First-principles data

Crystal & Symmetry & Method & Result \\
\hline
WTeO6 & P2_1/c & r2SCAN+rVV10 & bulk modulus 90 GPa \\
high-pressure monoclinic NbS3(10-1) & - & r2SCAN+D4 & surface energy 0.2 J/m² \\